We ran r2SCAN + SOC on BaPd(SeO₃)₂ (space group C2/c) and found that its valence spin splitting is 0.00 meV, its valence spin splitting coefficient α is 0.00 eV Å, its conduction spin splitting is 0.00 meV and its conduction spin splitting coefficient α is 0.00 eV Å.
We ran DFT-r2SCAN on YGa2Sb (space group P4/mmm) and found that its unscreened plasma energy of free electrons is 5.62 eV, its least unscreened plasma energy over polarisations is 5.49 eV, its lowest plasmon is 14.40 eV, its plasmonic quality −ε1/ε2 at 633 nm is 0.52, its sunlight absorbed by an opaque piece is 27 % and its daylight through a 10 nm film is 15 %.
When BaNb₂F₁₁ (space group Ibam) is calculated with DFT-r2SCAN, the states at the Fermi level per eV per atom of its element (Ba 5d) is 0.007, the states at the Fermi level per eV per atom of its element (Nb 4d) is 0.46 and the states at the Fermi level per eV per atom of its element (F 2p) is 0.025.
When BaPdAuGaSn (space group P4/nmm) is calculated with DFT-r2SCAN, the states at the Fermi level is 0.33 per eV per atom.
When ZrTi₂PdO (space group I4/mcm) is calculated with DFT-r2SCAN, the mean Bader charge (Zr) is 1.51 e, the mean Bader charge (Ti) is 1.08 e, the mean Bader charge (Pd) is -2.14 e and the mean Bader charge (O) is -1.53 e.
When Y₆RhAu₅ (space group Immm) is calculated with DFT-r2SCAN, the permittivity at 633 nm (ε1) is -2.7 and the permittivity at 633 nm (ε2) is 5.4.
When Hf4RhCu (space group P4/mmm) is calculated with DFT-r2SCAN, the interband ε2 (3 eV) is 16 and the interband ε2 (5 eV) is 10.
When Cs2RbUBr8 (space group P2/m) is calculated with r2SCAN+rVV10, the volume is 42 Å³ per atom.
When AgSeO4 (space group P-1) is calculated with DFT-r2SCAN, the electrons per atom (filled shells, Ag 4d) is 9.4, the band centre from the valence band top (filled shells, Ag 4d) is -2.99 eV, the electrons per atom (filled shells, Se 4p) is 1.4, the band centre from the valence band top (filled shells, Se 4p) is -6.23 eV, the electrons per atom (filled shells, O 2p) is 4.8 and the band centre from the valence band top (filled shells, O 2p) is -3.26 eV.
We ran r2SCAN + SOC on Cs₂YAcS₄ (space group P2/m) and found that its valence spin splitting is 0.00 meV, its valence spin splitting coefficient α is 0.00 eV Å, its conduction spin splitting is 0.00 meV and its conduction spin splitting coefficient α is 0.00 eV Å.
We ran DFT-r2SCAN on La₂NiScS₅ (space group Cmc2₁) and found that its electrons per atom (filled shells, S 3p) is 4.7 and its band centre from the Fermi level (filled shells, S 3p) is -3.64 eV.
We ran DFT-r2SCAN on Pt₃InGa₂ (space group P2₁/m) and found that its volume is 17 Å³ per atom.